Computed values

crystal & space group & theory & isotropic shear modulus μ (Hill approximation) [GPa] & modulus of elasticity (Hill average) [GPa] & Hill-averaged Poisson ratio & polycrystalline longitudinal elastic wave velocity vl [km/s] & vt (polycrystal) [km/s] & ΘD (elastic) [K] \\
\hline
Au5In & P2/m, No. 10 & SevenNet-0 (machine-learned potential) & 2.61 & 7.79 & 0.489 & 2.770 & 0.402 & 51.50 \\